First-principles data

Crystal & Space group & System & Functional & Result \\
\hline
monoclinic Mg₆S₅Te & C2, monoclinic & - & DFT-LDA & CBM effective mass 0.22 m0 \\
orthorhombic BNi₂Pd & Cmcm, orthorhombic & -0.5% biaxial strain parallel to (001) & BLYP & electronic density of states near the Fermi level (within about 0.2 eV) 0.597 states/eV per atom \\
monoclinic CoCu₃In₂ & Cm, monoclinic & - & PBEsol+DMFT & maximum long-time d-shell magnetic moment in the paramagnetic phase 0.703 μB; largest equal-time local magnetic moment of any d shell 1.492 μB; quasiparticle mass renormalization 1.869 \\
orthorhombic GaInPSb & P222₁, orthorhombic & +3% biaxial strain parallel to (001) & r²SCAN & strain energy Es 12.40 meV/atom; mean in-plane stress σ∥ (positive = tensile) 2.407 GPa \\
orthorhombic GeLi₈O₈Sn & Amm2, orthorhombic & under +4.5% shear between [010] and [001] & WC & directionally averaged hole effective mass (harmonic mean) 1.583 m0 \\
monoclinic C₅GeSi₄ & Cm, monoclinic & - & PET-OMat-S (machine-learned potential) & VRH shear modulus G 173.0 GPa; Young's modulus (Voigt–Reuss–Hill average) 401.8 GPa; isotropic Poisson ratio (VRH) 0.161; Vickers hardness HV from an empirical formula 26.12 GPa; longitudinal sound speed in the polycrystalline material 10.66 km s⁻¹; polycrystalline transverse sound velocity 6.776 km s⁻¹ \\
monoclinic GeO₅Sc₂ & C2/c, monoclinic & -2% uniaxial strain parallel to [010] & GGA-PBEsol & CBM effective mass 0.87 m0 \\
tetragonal Cd₂Hg₂S₃Se & P4/mmm, tetragonal & lattice parameters set to Pb₂Cd₂S₃Se values & r²SCAN & mean NN distance 2.872 angstrom; mean distance d_avg of the 6 nearest atoms from the Hg site 2.897 angstrom \\